We ran DFT (r2SCAN) on an O atom (bonded to 2 In and 2 Zn at 1.94 to 2.25 Å) in amorphous mixed oxide of indium, gallium and zinc in the atomic proportions 2:1:1 (defect-free, quenched sample 2) (remark: such values missed their lab check; a learned potential made the glass) and found that its quadrupole coupling C_Q of ¹⁷O is -1.04 MHz and its field-gradient asymmetry η is 0.57.
We ran DFT (r2SCAN) on an O atom (bonded to 2 In and 2 Zn at 2.05 to 2.37 Å) in amorphous mixed oxide of indium, gallium and zinc in the atomic proportions 4:2:3 (defect-free, quenched sample 1) (remark: such values missed their lab check; a learned potential made the glass) and found that its quadrupole coupling C_Q of ¹⁷O is 2.01 MHz and its field-gradient asymmetry η is 0.25.
When an O atom (bonded to 1 In and 2 Ga; 3.93 Å from the defect) at an O vacancy holding one H (charge +1; as H on metal; the missing O was bonded to 1 In and 2 Ga; nearest metals Ga at 1.8 Å, Ga at 2.2 Å, In at 2.5 Å, Ga at 2.8 Å and In at 3.6 Å) in a-In-Ga-O (cation ratio In:Ga = 1:1) is calculated with HSE06 on r²SCAN geometries (remark: such values missed their lab check; a learned potential made the glass), the quadrupole coupling C_Q of ¹⁷O is 6.37 MHz.
When an O atom (bonded to 2 In, 1 Ga and 1 Zn; 3.73 Å from the defect) (the lower in coupling of 2 such) at interstitial H (charge +1; as a hydroxyl; nearest metals Zn at 2.3 Å, Zn at 2.4 Å, In at 2.5 Å, Ga at 2.7 Å and Ga at 3.4 Å) in a-InGaZnO$_4$ (low density, 5.53 g/cc) is calculated with DFT (r2SCAN) (remark: such values missed their lab check; a learned potential made the glass), the quadrupole coupling C_Q of ¹⁷O is 2.77 MHz and the field-gradient asymmetry η is 0.36.
When an O atom (bonded to 2 In and 1 Ga; 2.44 Å from the defect) at an O vacancy (charge 0; the missing O was bonded to 3 In and 1 Ga; nearest metals Ga at 1.5 Å, In at 1.8 Å, In at 2.3 Å, In at 2.8 Å and In at 3.8 Å) in amorphous mixed oxide of indium, gallium and zinc in the atomic proportions 4:1:1 is calculated with DFT (r2SCAN) (remark: such values missed their lab check; a learned potential made the glass), the quadrupole coupling C_Q of ¹⁷O is 5.19 MHz and the field-gradient asymmetry η is 0.47.
We ran DFT (r2SCAN) on an O atom (bonded to 3 In and 1 Zn; 3.32 Å from the defect) at interstitial H (charge -1; as a hydroxyl; nearest metals Ga at 2.4 Å, In at 2.8 Å, In at 3.0 Å, In at 3.1 Å and In at 3.1 Å) in amorphous mixed oxide of indium, gallium and zinc in the atomic proportions 10:1:1 (remark: such values missed their lab check; a learned potential made the glass; metals trap two of the electrons, and in HSE06 such forms are almost never as stable as charge +1; includes a lasting rearrangement of the glass) and found that its quadrupole coupling C_Q of ¹⁷O is 2.36 MHz and its field-gradient asymmetry η is 0.84.
We ran LAK on r²SCAN geometries on an O atom (bonded to 1 Ga and 2 Zn; 3.21 Å from the defect) at an O vacancy (charge +2; the missing O was bonded to 4 Zn; nearest metals Zn at 2.1 Å, Zn at 2.4 Å, Zn at 2.5 Å, Zn at 2.9 Å and Ga at 3.0 Å) in a-Ga-Zn-O (cation ratio Ga:Zn = 1:2) (remark: such values missed their lab check; a learned potential made the glass; includes a lasting rearrangement of the glass) and found that its quadrupole coupling C_Q of ¹⁷O is 4.65 MHz.
When an O atom (bonded to 4 Zn; 2.90 Å from the defect) at an O vacancy holding one H (charge -1; as H on metal; the missing O was bonded to 2 In and 2 Zn; nearest metals Zn at 1.8 Å, In at 2.0 Å, Zn at 2.3 Å, In at 2.7 Å and In at 3.7 Å) in amorphous mixed oxide of indium, gallium and zinc in the atomic proportions 5:1:6 is calculated with LAK on r²SCAN geometries (remark: such values missed their lab check; a learned potential made the glass; it may ionize in a larger cell; metals trap two of the electrons, and in HSE06 such forms are almost never as stable as charge +1; the sign means little, as η is near 1), the quadrupole coupling C_Q of ¹⁷O is 2.30 MHz.
When an O atom (bonded to 1 Ga and 2 Zn; 3.55 Å from the defect) at interstitial H (charge +1; as a hydroxyl; nearest metals Zn at 2.4 Å, In at 2.6 Å, In at 2.6 Å, Ga at 2.9 Å and Ga at 3.0 Å) in amorphous mixed oxide of indium, gallium and zinc in the atomic proportions 1:2:1 is calculated with DFT (r2SCAN) (remark: such values missed their lab check; a learned potential made the glass), the quadrupole coupling C_Q of ¹⁷O is 5.21 MHz and the field-gradient asymmetry η is 0.18.
We ran DFT (r2SCAN) on an O atom (bonded to 3 In and 1 Zn at 2.06 to 2.25 Å) in a-In-Zn-O (cation ratio In:Zn = 1:3) (defect-free, quenched sample 4) (remark: such values missed their lab check; a learned potential made the glass) and found that its quadrupole coupling C_Q of ¹⁷O is 3.44 MHz and its field-gradient asymmetry η is 0.79.
We ran HSE06 on r²SCAN geometries on an O atom (of a hydroxyl; neighbours Zn at 1.98 Å (which has 4 O), In at 2.16 Å (5 O), Zn at 2.33 Å (4 O); H at 1.014 Å; 1.01 Å from the defect) at an O vacancy holding two H (charge +2; as one H on metal and a hydroxyl; the missing O was bonded to 1 In and 2 Zn; nearest metals Zn at 1.9 Å, In at 2.2 Å, Zn at 2.4 Å, In at 3.1 Å and Zn at 3.6 Å) in amorphous mixed oxide of indium, gallium and zinc in the atomic proportions 2:1:3 (remark: such values missed their lab check; a learned potential made the glass) and found that its quadrupole coupling C_Q of ¹⁷O is -3.68 MHz and its field-gradient asymmetry η is 0.67.
We ran LAK on r²SCAN geometries on an O atom (bonded to 1 In and 2 Zn at 1.90 to 2.10 Å) in amorphous In-Ga-Zn oxide (In:Ga:Zn = 2:1:2) (defect-free, quenched sample 4) (remark: such values missed their lab check; a learned potential made the glass) and found that its quadrupole coupling C_Q of ¹⁷O is 3.84 MHz.
We ran DFT (r2SCAN) on an O atom (bonded to 1 In, 1 Ga and 1 Zn at 1.81 to 2.08 Å) in amorphous mixed oxide of indium, gallium and zinc in the atomic proportions 3:2:1 (defect-free, quenched sample 1) (remark: such values missed their lab check; a learned potential made the glass) and found that its quadrupole coupling C_Q of ¹⁷O is 4.08 MHz and its field-gradient asymmetry η is 0.88.
We ran DFT (r2SCAN) on an O atom (bonded to 2 In, 1 Ga and 1 Zn; 3.30 Å from the defect) at interstitial H (charge +1; as a hydroxyl; nearest metals Zn at 2.5 Å, In at 2.7 Å, Zn at 2.7 Å, In at 2.8 Å and Zn at 2.8 Å) in amorphous mixed oxide of indium, gallium and zinc in the atomic proportions 3:1:1 (remark: such values missed their lab check; a learned potential made the glass) and found that its quadrupole coupling C_Q of ¹⁷O is -1.55 MHz and its field-gradient asymmetry η is 0.09.
We ran DFT (r2SCAN) on an O atom (of a hydroxyl; neighbours In at 2.18 Å (which has 6 O), In at 2.20 Å (5 O), Zn at 2.33 Å (5 O); H at 0.983 Å; 0.98 Å from the defect) at interstitial H (charge +1; as a hydroxyl; nearest metals In at 2.5 Å, In at 2.7 Å, Zn at 2.8 Å, In at 2.9 Å and In at 3.0 Å) in amorphous mixed oxide of indium, gallium and zinc in the atomic proportions 5:1:3 (remark: such values missed their lab check; a learned potential made the glass) and found that its quadrupole coupling C_Q of ¹⁷O is -5.03 MHz and its field-gradient asymmetry η is 0.73.
We ran DFT (r2SCAN) on an O atom (bonded to 2 In and 1 Zn at 1.89 to 2.09 Å) in a-In-Zn-O (cation ratio In:Zn = 2:1) (defect-free, quenched sample 2) (remark: such values missed their lab check; a learned potential made the glass) and found that its quadrupole coupling C_Q of ¹⁷O is 5.17 MHz and its field-gradient asymmetry η is 0.16.
We ran HSE06 on r²SCAN geometries on an O atom (bonded to 4 Zn at 1.88 to 2.14 Å) in amorphous Ga-Zn oxide (Ga:Zn = 1:5) (defect-free, quenched sample 1) (remark: such values missed their lab check; a learned potential made the glass) and found that its quadrupole coupling C_Q of ¹⁷O is 2.54 MHz.
When an O atom (bonded to 4 In at 2.06 to 2.34 Å) in non-crystalline In$_2$O$_3$ (defect-free, quenched sample 3) is calculated with HSE06 on r²SCAN geometries (remark: such values missed their lab check; a learned potential made the glass), the quadrupole coupling C_Q of ¹⁷O is 2.83 MHz.
We ran HSE06 on r²SCAN geometries on an O atom (bonded to 2 Ga and 1 Zn; 3.70 Å from the defect) at an O vacancy holding one H (charge -1; as H on metal; the missing O was bonded to 1 In, 1 Ga and 2 Zn; nearest metals In at 1.7 Å, In at 2.1 Å, Zn at 2.2 Å, Ga at 2.7 Å and Zn at 3.2 Å) in amorphous mixed oxide of indium, gallium and zinc in the atomic proportions 1:1:2 (remark: such values missed their lab check; a learned potential made the glass; metals trap two of the electrons, and in HSE06 such forms are almost never as stable as charge +1; includes a lasting rearrangement of the glass) and found that its quadrupole coupling C_Q of ¹⁷O is 4.44 MHz.
When an O atom (bonded to 3 Ga at 1.82 to 1.96 Å) in non-crystalline Ga$_2$O$_3$ (defect-free, quenched sample 3) is calculated with DFT (r2SCAN) (remark: such values missed their lab check; a learned potential made the glass), the quadrupole coupling C_Q of ¹⁷O is 4.92 MHz and the field-gradient asymmetry η is 0.54.
We ran LAK on r²SCAN geometries on an O atom (bonded to 3 Ga; 2.75 Å from the defect) at an O vacancy holding two H (charge 0; as two H on metals; the missing O was bonded to 3 Ga; nearest metals Ga at 1.6 Å, Ga at 2.2 Å, Ga at 3.1 Å, Zn at 3.2 Å and Ga at 3.3 Å) in a-Ga-Zn-O (cation ratio Ga:Zn = 2:1) (remark: such values missed their lab check; a learned potential made the glass) and found that its quadrupole coupling C_Q of ¹⁷O is 5.24 MHz.
We ran HSE06 on r²SCAN geometries on an O atom (bonded to 1 In and 3 Zn at 1.97 to 2.21 Å) in amorphous mixed oxide of indium, gallium and zinc in the atomic proportions 1:1:4 (defect-free, quenched sample 2) (remark: such values missed their lab check; a learned potential made the glass) and found that its quadrupole coupling C_Q of ¹⁷O is -2.53 MHz.
When an O atom (bonded to 1 In and 2 Ga; 3.27 Å from the defect) at an O vacancy (charge +2; the missing O was bonded to 1 In and 2 Ga; nearest metals In at 2.1 Å, Ga at 2.3 Å, Ga at 2.5 Å, Ga at 2.6 Å and Ga at 3.5 Å) in amorphous In-Ga-Zn oxide (In:Ga:Zn = 2:3:1) is calculated with HSE06 on r²SCAN geometries (remark: such values missed their lab check; a learned potential made the glass), the quadrupole coupling C_Q of ¹⁷O is 3.09 MHz.
We ran HSE06 on r²SCAN geometries on an O atom (bonded to 1 In, 1 Ga and 1 Zn at 1.94 to 2.16 Å) in amorphous mixed oxide of indium, gallium and zinc in the atomic proportions 3:1:2 (defect-free, quenched sample 2) (remark: such values missed their lab check; a learned potential made the glass) and found that its quadrupole coupling C_Q of ¹⁷O is -4.28 MHz.
We ran LAK on r²SCAN geometries on an O atom (bonded to 2 In and 1 Ga at 1.87 to 2.05 Å) in a-In-Ga-O (cation ratio In:Ga = 1:2) (defect-free, quenched sample 1) (remark: such values missed their lab check; a learned potential made the glass) and found that its quadrupole coupling C_Q of ¹⁷O is 4.84 MHz.
We ran HSE06 on r²SCAN geometries on an O atom (bonded to 1 In and 2 Ga at 1.83 to 2.26 Å) in amorphous mixed oxide of indium, gallium and zinc in the atomic proportions 2:2:1 (defect-free, quenched sample 2) (remark: such values missed their lab check; a learned potential made the glass) and found that its quadrupole coupling C_Q of ¹⁷O is 6.09 MHz.
When an O atom (of a hydroxyl; neighbours Ga at 1.87 Å (which has 4 O), Ga at 2.11 Å (6 O), Ga at 2.22 Å (5 O); H at 1.008 Å; 1.01 Å from the defect) at an O vacancy holding two H (charge +2; as one H on metal and a hydroxyl; the missing O was bonded to 1 In and 2 Ga; nearest metals Ga at 1.6 Å, Ga at 2.0 Å, In at 2.6 Å, Ga at 3.2 Å and Ga at 3.3 Å) in amorphous In-Ga-Zn oxide (In:Ga:Zn = 1:4:1) is calculated with HSE06 on r²SCAN geometries (remark: such values missed their lab check; a learned potential made the glass; the sign means little, as η is near 1), the quadrupole coupling C_Q of ¹⁷O is 4.29 MHz and the field-gradient asymmetry η is 0.84.
We ran LAK on r²SCAN geometries on an O atom (bonded to 4 In at 2.03 to 2.37 Å) in a-In-Ga-O (cation ratio In:Ga = 2:1) (defect-free, quenched sample 2) (remark: such values missed their lab check; a learned potential made the glass) and found that its quadrupole coupling C_Q of ¹⁷O is 2.67 MHz.